Task: estimate the PBE result for Al<sub>3</sub>As<sub>2</sub>Sb [#44] (shear strain of +1.12% between the [100] and [001] directions).
Answer: mean distance to the nearest neighbour 2.514 Å, shortest distance from As to its first shell of neighbours 2.487 Å and longest distance from As to its first shell of neighbours 2.518 Å

Task: estimate the PBEsol result for ferroelectric LiTaO3 [R3c] (+2.4% biaxial strain in the (11-20) plane, other dimensions held).
Answer: mean distance to the nearest neighbour 1.956 Å, shortest distance from Li to its first shell of neighbours 2.094 Å and longest distance from Li to its first shell of neighbours 2.314 Å